Simulation summary

Q: What does v2-sregTM give for orthorhombic CBr2Se4 (space group Pna21, no. 33) (uniaxial strain ∥ [010]: +1.5%)?
A: The direction-averaged hole mass m_h (harmonic mean) is 1.998 m_e.

Q: What does r²SCAN give for HfZrNi2Si4 (space group P4mm) (at 4 GPa)?
A: The V/N is 14.6 Å3/atom.

Q: What does r²SCAN-L give for Pd4Ag2Au (space group Immm)?
A: The formation energy is -0.07 eV/atom.

Task: estimate the r²SCAN result for trigonal Ir2CoPdSi2 (space group P3m1, no. 156).
Answer: density 12.74 g/cm3, mean nearest-neighbor separation 2.439 Å, a 4.038 Å, lattice parameter c 11.18 Å and avg. 1NN shell distance (Pd site) 2.759 Å